Simulation summary

When H1 Na2 [No. 164] is calculated with r2SCAN meta-GGA, the atomic volume is 21 Å³ per atom.
We ran PBE+D3(BJ) on Ce1 O1 S1 [No. 216] (remark: doubtful) and found that its average electron effective mass is 2.92 m₀.
We ran WC on Ti2CSn MAX phase [P63/mmc] (+4.5% shear strain between [0001] and [1-100]) and found that its D(E) averaged from about 0.2 eV below to about 0.2 eV above EF is 0.466 states/eV per atom, its ΔE vs. the undeformed cell is 9.423 meV per atom and its shearing stress is 4.465 GPa.
We ran PET-OMat-S (machine-learned potential) on Au1 Cu2 Sn1 [No. 38] (+1% (001) biaxial strain) and found that its atomic volume is 17 Å³ per atom.
When BaSiO3 [Amm2] is calculated with DFT (PBEsol), the polycrystalline transverse sound velocity is 3.197 km s⁻¹ and the θD^el is 448.2 K.
We ran DFT (PBEsol) on Co1 Ru7 [No. 123] (uniaxial strain ε = -0.8% along [001]) and found that its D(E) averaged from about 0.2 eV below to about 0.2 eV above EF is 1.126 states/eV per atom, its ΔE vs. the undeformed cell is 1.097 meV per atom and its uniaxial tensile stress (negative in compression) is -3.102 GPa.
We ran DFT (PBEsol) on Ga2 Hg2 Mn1 [No. 69] (lattice fixed to that of MnHg₂Sn₂) and found that its net spin moment is 0.3 μ_B/atom.
When InGaO₃ II (pressure: 6 GPa) is calculated with DFT (PBEsol), the static k value is 12.
When anti-Ruddlesden-Popper Sr₄Sb₂O [No. 139] is calculated with DFT (PBEsol), the θD^el is 263.4 K.
We ran DFT (PBEsol) on TaNbC2 [P-6] and found that its D(E) averaged from about 0.4 eV below to about 0.4 eV above EF is 0.547 states/eV per atom.
When Ge2 Si1 [No. 156] is calculated with DFT (PBEsol) (remark: doubtful: the gap is so narrow that the bands may be crossed or inverted), the theoretical minimum vertical band gap is 0.054 eV.
We ran GFN1-xTB (tight binding) on GeSi2C2 [R3m] (at 0.5 GPa) (remark: doubtful: it relaxed to a cell whose proportions differ from the given one's by over 8%) and found that its theoretical bandgap energy is 0.0 eV.